First-principles data

Zn6Zr2La (P6/mmm, no. 191); DFT (r2SCAN); volume: 19 Å³ per atom
Rh4LaTe (P-6m2, no. 187); DFT (r2SCAN); volume: 19 Å³ per atom
Ge2SeS (P6_3mc, no. 186); r²SCAN+rVV10; density: 4.74 g/cm³; energy above competing phases: 20 meV/atom; cohesive energy: 3.73 eV/atom
NiSrBaPoO6 (I-4, no. 82), transition: Néel; r²SCAN+U fit to orders, mean field; mean-field Néel temperature by the fit to orders: 179 K